{"formula": "SrHfO3 perovskite with 2 Y on Sr sites and 1 strontium vacancy per 8 f.u.", "case": "lowest arrangement found, stress-free, space group Pm", "xc": "r2SCAN+rVV10", "remark": "not checked against measurements", "mean Y–X distance (X = bonded atom) [Å]": 2.440, "shortest bond distance involving yttrium [Å]": 2.294, "effective CN of Y atoms": 7.8, "maximum displacement d_max of Y from its ideal site [Å]": 0.39, "mean Sr–X distance (X = bonded atom) [Å]": 2.619, "shortest bond distance involving strontium [Å]": 2.427}
{"formula": "perovskite CaTiO3 with 1 Y and 1 Nb both substituting for Ti per 8 formula units", "case": "lowest arrangement found, stress-free, space group P1", "xc": "r2SCAN+rVV10", "remark": "not checked against measurements", "mean Y–X distance (X = bonded atom) [Å]": 2.182, "shortest bond distance involving yttrium [Å]": 2.168, "effective CN of Y atoms": 6, "maximum displacement d_max of Y from its ideal site [Å]": 0.04, "maximum displacement d_max of O from its ideal site [Å]": 0.74}